Simulation summary

At the ωB97M-V/SMD//B3LYP-D4 with no outer waters level, [Ga(HO2)3(H2O)2] in aqueous solution (trigonal bipyramidal, singlet, ligand bound by 3 O, protonated at O ×3; ligand, in any protonation state: peroxide) shows a lowest Wiberg bond order from Ga to the ligand's O of 0.58, a highest Wiberg bond order from Ga to the ligand's O of 0.59, a smallest Ga–O(water) Wiberg bond index (WBI) of 0.35 and a Ga–H₂O Wiberg bond order (highest value) of 0.36.